Simulation summary

Task: estimate the DFT-PBEsol result for ordered CaSe0.25Te0.75 (space group Cmmm).
Answer: bulk modulus 43 GPa

Task: estimate the DFT (r2SCAN) result for ZrIrSi (space group Pnma).
Answer: bulk modulus 215 GPa

Q: What does rVV10 give for NiV2F12 (space group P-1)?
A: The bulk modulus is 24 GPa.

Task: estimate the PET-OMat-S (machine-learned potential) result for Cu3Ag4AuAl (space group Cm).
Answer: bulk modulus 107 GPa

Q: What does PET-OMat-S (machine-learned potential) give for FePt2Au (space group P4/mmm)?
A: The bulk modulus is 166 GPa.

Q: What does PET-OMAD-S (machine-learned potential) give for Pt3B2 (space group R-3c)?
A: The bulk modulus is 256 GPa.

Task: estimate the PET-MAD-S 1.6 (machine-learned potential) result for Ti5CN4 (space group I4/mmm).
Answer: bulk modulus 249 GPa

Q: What does DFT-PBEsol give for ordered Sn1.5Ge1.5N4 (space group Imm2)?
A: The bulk modulus is 196 GPa.

Q: What does DFT-PBEsol give for LaScZnIn (space group P4_2/mmc)?
A: The bulk modulus is 58 GPa.

Task: estimate the MACE-MPA-0 (machine-learned potential) result for Al2Ga2PSb3 (space group Amm2).
Answer: bulk modulus 54 GPa

Q: What does SevenNet-l3i5 (machine-learned potential) give for Ba2Zn (space group I4/mcm)?
A: The bulk modulus is 18 GPa.

Task: estimate the PET-OMat-S (machine-learned potential) result for Y3Rh2NiIn3 (space group P-62m).
Answer: bulk modulus 87 GPa

Task: estimate the PET-MAD-S 1.6 (machine-learned potential) result for CaRuGa2 (space group R-3m).
Answer: bulk modulus 73 GPa

Q: What does DFT-PBEsol give for BeHg3TeS3 (space group R3m)?
A: The bulk modulus is 57 GPa.

Task: estimate the EAM (force field) result for CoAgAl2 (space group P-3m1) (remark: doubtful: it relaxed to a cell whose proportions differ from the given one's by over 8%).
Answer: bulk modulus 109 GPa

Q: What does hybrid DFT (HSE06) give for Cs3Ag3As2 (space group R-3m)?
A: The bulk modulus is 19 GPa.

Task: estimate the MACE-MPA-0+D3(BJ) (machine-learned potential) result for Sn6Se11S (space group Cm).
Answer: bulk modulus 29 GPa

Task: estimate the PET-OMat-S (machine-learned potential) result for Sr8ZnAg (space group Cmmm).
Answer: bulk modulus 14 GPa

Task: estimate the DFT-PBEsol result for Au2Ag7 (space group P-31m).
Answer: bulk modulus 131 GPa

Task: estimate the DFT-PBEsol result for BaRhCu2 (space group R-3m).
Answer: bulk modulus 72 GPa

Q: What does DFT (r2SCAN) give for Na2Pb2S3 (space group C2/m)?
A: The bulk modulus is 25 GPa.

Q: What does DFT-PBEsol give for Sc6ZnSb2 (space group P-62m)?
A: The bulk modulus is 78 GPa.

Q: What does PET-OMat-S (machine-learned potential) give for Nb5Tl (space group Cmmm)?
A: The bulk modulus is 155 GPa.

Q: What does DFT (r2SCAN) give for Cs3RbPd2Se4 (space group Cm)?
A: The bulk modulus is 29 GPa.

Task: estimate the PET-OMat-S (machine-learned potential) result for Mg2Pd2Ag9Au3 (space group Amm2).
Answer: bulk modulus 99 GPa

Task: estimate the rVV10 result for Sn2TiS4TeSe (space group Cm).
Answer: bulk modulus 31 GPa

Q: What does MACE-MPA-0+D3(BJ) (machine-learned potential) give for stannite Ag2ZnSnS4?
A: The bulk modulus is 61 GPa.

Q: What does r2SCAN+D3(BJ) give for GeBiTe3 (space group P-31m)?
A: The bulk modulus is 23 GPa.

Task: estimate the PET-OMat-S (machine-learned potential) result for Fe6NiPtN2 (space group Fm-3m).
Answer: bulk modulus 159 GPa

Task: estimate the PET-OMat-S (machine-learned potential) result for Co4Pd4PtNi4 (space group I4/m).
Answer: bulk modulus 172 GPa

Q: What does DFT-PBEsol give for SrCa2Zn2Ga2 (space group R-3m)?
A: The bulk modulus is 35 GPa.

Task: estimate the MACE-MPA-0 (machine-learned potential) result for Si5GeC2Sn2 (space group Cm).
Answer: bulk modulus 86 GPa